First-principles data

According to r²SCAN, the (In_{Si} + Ga_{Si}) complex in Si (net spin 0 μB at charge 0 and 1 μB at charge -1) (remark: such energies were too low in their lab check) has a vertical emission energy for recombination of a conduction band electron with the defect in charge state 0 of 0.19 eV, a vertical photoionization energy for electron emission from charge state -1 of 0.50 eV, a classical (Franck-Condon) emission energy for radiative hole capture at charge -1 of 0.28 eV and a vertical photoionization energy for hole emission from charge state 0 of 0.58 eV. According to HISS, the Pb_{Zn} defect in zincblende ZnS in F4̄3m (net spin 0 μB at charge +2 and 1 μB at charge +1) (remark: such values missed their lab check) has a vertical emission energy for recombination of a conduction band electron with the defect in charge state +2 of 2.26 eV, a vertical photoionization energy for electron emission from charge state +1 of 3.57 eV, a classical (Franck-Condon) emission energy for radiative hole capture at charge +1 of 0.35 eV and a vertical photoionization energy for hole emission from charge state +2 of 1.66 eV. At the rev-vdW-DF2 level, gaseous Cr(C7H5F3)(C7H5N) (C7H5F3 has SMILES FC(F)(F)c1ccccc1, C7H5N has SMILES N#Cc1ccccc1) (from the crystal with space group P21/c, 4 formula units per primitive cell) shows a dipole moment of 4.18 D, a lowest normal-mode frequency (harmonic) of 26 cm⁻¹ and a ⟨Cr–C⟩ of 2.136 Å. At the r²SCAN level, a Zn atom (neighbours O at 1.86, 1.96, 1.97 and 2.11 Å; nearest metal Zn at 2.68 Å; 3.55 Å from the defect) at interstitial H (charge +1; as a hydroxyl; nearest metals Ga at 2.3 Å, In at 2.6 Å, Ga at 2.8 Å, Ga at 2.8 Å and Ga at 2.9 Å) in a-InGaZnO (In:Ga:Zn = 1:2:1) (remark: such values missed their lab check; a learned potential made the glass) shows a zinc-67 quadrupolar coupling C_Q of -28.7 MHz and a quadrupole asymmetry parameter η of 0.69.